DFT results

HSE06 hybrid DFT gives aluminum on the lanthanum site in hexagonal La2O3 (space group P-3m1) (charge -1, spin 1/2, about Cs symmetry, nucleus: La with 7 O at 2.35 to 2.70 Å, 6.81 Å from the atom with the most spin) (remark: hardly checked against measurements for such a metal; the cell is far too small for this state; the orbital term is left out, and may be large; the isotropic part lacks core polarization) a ¹³⁹La isotropic hyperfine coupling constant of 13.6 MHz and an anisotropic HF constant b of ¹³⁹La (defined by A∥ = a + 2b) of -0.26 MHz.